When Hf0.5Zr0.5O2 in the polar orthorhombic (Pca2₁) phase with anion-site C (3.12%) and compensating vacancies on 3.12% of the O sites (unstressed, a single quasi-random Hf16Zr16C2O60 supercell, uniform P reversal in which polar and spacer layers trade places) is calculated with HSE06 on r2SCAN+rVV10 geometries (remark: not checked against measurements), the barrier height for polarization switching is 49.3 meV per formula unit.
When Sc,W-codoped polar orthorhombic ZrO2 (Pca2₁) with 12.5% Sc and 6.25% W on the cation sites (zero pressure, single Zr26Sc4W2O64 SQS realization, uniform (no nucleation or domain walls) switching via Pbcm with through-plane O displacement past the cations) is calculated with PBEsol (remark: not checked against measurements), the barrier height for polarization switching is 145.6 meV per formula unit, the energy difference between the reversed and initial states at fixed dopant positions is -0.6 meV per formula unit and the half of the polarisation reversal 2P_s along the c-axis is 70.0 μC/cm2.